Simulation summary

r2SCAN meta-GGA run on HfAu5(010) surface (space group Cmmm), film thickness 6.0 Å finished: average DOS within approximately ±0.2 eV of the Fermi level = 0.710 states/eV per atom
r2SCAN meta-GGA run on Ca3Ag2Zn(100) surface (space group Cmmm), film thickness 12.8 Å finished: average DOS within approximately ±0.2 eV of the Fermi level = 0.784 states/eV per atom
DFT-LDA run on TaPt(110) surface (space group P4/mmm), film thickness 9.9 Å finished: average DOS within approximately ±0.2 eV of the Fermi level = 0.817 states/eV per atom
r2SCAN+SOC run on BaPt4Si4 (space group I4/m), (100) surface, 4.2 Å film (remark: doubtful) finished: average DOS within approximately ±0.2 eV of the Fermi level = 0.358 states/eV per atom
DFT (PBEsol) run on Nb3As2P(010) surface (space group Imm2), film thickness 10.2 Å finished: average DOS within approximately ±0.2 eV of the Fermi level = 0.611 states/eV per atom
optB88-vdW run on TaMoS2Se2 (space group Pmc21), 2D slab, 1L finished: average DOS within approximately ±0.2 eV of the Fermi level = 0.513 states/eV per atom
DFT (PBEsol) run on CrIr2, (001) film, about 8 Å thick ({0001} on the underlying hexagonal axes), with Au for the outermost Ir (remark: doubtful) finished: average DOS within approximately ±0.2 eV of the Fermi level = 0.947 states/eV per atom, DOS spin polarization near EF = 6.03 %, maximum local spin moment = 2.182 μ_B
MS-B86bl run on TaTi4C5 (space group I4/m) finished: average DOS within approximately ±0.2 eV of the Fermi level = 0.203 states/eV per atom
r2SCAN+SOC run on PdAu4Ag4 (space group I4/mmm), (100) surface, 8.6 Å film (remark: doubtful) finished: average DOS within approximately ±0.2 eV of the Fermi level = 0.352 states/eV per atom
BEEF-vdW run on PdCuZnAl (space group F-43m) finished: average DOS within approximately ±0.2 eV of the Fermi level = 0.274 states/eV per atom, average electron speed at the Fermi level = 11.69 10⁵ m/s
r2SCAN meta-GGA run on Pt2Pd2Sn, (100)-oriented film, thickness ≈ 9 Å, indexed as {100} in the underlying tetragonal cell, Co substituted for the outermost Pd finished: average DOS within approximately ±0.2 eV of the Fermi level = 0.587 states/eV per atom, DOS spin polarization near EF = -23.99 %, maximum local spin moment = 2.188 μ_B
r2SCAN meta-GGA run on AuAsTe(001) surface (space group Pnma), film thickness 8.6 Å finished: average DOS within approximately ±0.2 eV of the Fermi level = 0.572 states/eV per atom
DFT (PBEsol) run on Nb2CuZn3(10-10) surface (space group P63/mmc), film thickness 4.3 Å finished: average DOS within approximately ±0.2 eV of the Fermi level = 0.667 states/eV per atom
HSE06 hybrid DFT run on CeRh2Ge2(100) surface (space group I4/mmm), film thickness 4.1 Å finished: average DOS within approximately ±0.2 eV of the Fermi level = 0.581 states/eV per atom
optB86b-vdW run on ScRu2P2(100) surface (space group I4/mmm), film thickness 4.0 Å finished: average DOS within approximately ±0.2 eV of the Fermi level = 0.853 states/eV per atom
v2-sregTM run on TiNbMoAl (space group P4mm) finished: average DOS within approximately ±0.2 eV of the Fermi level = 0.491 states/eV per atom, average electron speed at the Fermi level = 2.861 10⁵ m/s
r2SCAN meta-GGA run on PtZn3, (100)-oriented film, roughly 8 Å in thickness, outermost Pt sites occupied by Pd (remark: doubtful) finished: average DOS within approximately ±0.2 eV of the Fermi level = 0.258 states/eV per atom
r2SCAN meta-GGA run on CrPdAs(10-10) surface (space group P-62m), film thickness 22.4 Å finished: average DOS within approximately ±0.2 eV of the Fermi level = 0.263 states/eV per atom, DOS spin polarization near EF = 36.55 %, maximum local spin moment = 3.768 μ_B
HSE06 hybrid DFT run on YNi2In(10-10) surface (space group P63/mmc), film thickness 3.8 Å finished: average DOS within approximately ±0.2 eV of the Fermi level = 0.517 states/eV per atom
HSEsol run on LaY2Ni4Zn2 (space group C2/m), (010) surface, 8.2 Å film finished: average DOS within approximately ±0.2 eV of the Fermi level = 0.613 states/eV per atom
BEEF-vdW run on CoPd2(001) surface (space group Immm), film thickness 12.1 Å finished: average DOS within approximately ±0.2 eV of the Fermi level = 1.164 states/eV per atom, DOS spin polarization near EF = -78.85 %, maximum local spin moment = 2.111 μ_B
HSE06 hybrid DFT run on Ti5Pd (space group Cmmm), (100) surface, 8.7 Å film finished: average DOS within approximately ±0.2 eV of the Fermi level = 0.846 states/eV per atom
DFT (PBEsol) run on MgLaPd2Zn(100) surface (space group I-4m2), film thickness 6.0 Å finished: average DOS within approximately ±0.2 eV of the Fermi level = 0.402 states/eV per atom
r2SCAN meta-GGA run on Ir4InSe8(001) surface (space group F-43m), film thickness 10.6 Å finished: average DOS within approximately ±0.2 eV of the Fermi level = 0.520 states/eV per atom
DFT (PBEsol) run on Ag13In2(100) surface (space group P-1), film thickness 9.9 Å finished: average DOS within approximately ±0.2 eV of the Fermi level = 0.282 states/eV per atom
r2SCAN+D3(BJ)+SOC run on LaYPS(11-20) surface (space group R3m), film thickness 4.0 Å (remark: doubtful) finished: average DOS within approximately ±0.2 eV of the Fermi level = 0.653 states/eV per atom
DFT (PBEsol) run on Ta3W4Mo2 (space group P-3m1), (10-10) surface, 7.8 Å film finished: average DOS within approximately ±0.2 eV of the Fermi level = 0.927 states/eV per atom
HSE06 hybrid DFT run on YAuIn (space group P-62m) (remark: doubtful) finished: average DOS within approximately ±0.2 eV of the Fermi level = 0.283 states/eV per atom
DFT (PBEsol) run on WCo3, (100) film, about 8 Å thick ({0001} on the underlying hexagonal axes), with Cu for the outermost Co finished: average DOS within approximately ±0.2 eV of the Fermi level = 0.845 states/eV per atom
DFT-LDA run on MoCr4 (space group I4/m) finished: average DOS within approximately ±0.2 eV of the Fermi level = 0.715 states/eV per atom
HSE06 hybrid DFT run on SrMnSi, (100)-oriented film, roughly 10 angstroms thick, using the ordered phase's crystallographic axes, outermost strontium atoms replaced by calcium finished: average DOS within approximately ±0.2 eV of the Fermi level = 0.336 states/eV per atom, DOS spin polarization near EF = -4.95 %, maximum local spin moment = 3.551 μ_B
HSEsol run on Sr2IrN2(001) surface (space group I4/mmm), film thickness 6.2 Å finished: average DOS within approximately ±0.2 eV of the Fermi level = 0.734 states/eV per atom